DD-RSH-CAM run on CaAuF5 (P-1), +0.5% (001) biaxial strain finished: computed direct gap E_g,dir = 8.924 eV
DFT-LDA run on PtGaSi (F-43m) finished: formation enthalpy = -0.6 eV per atom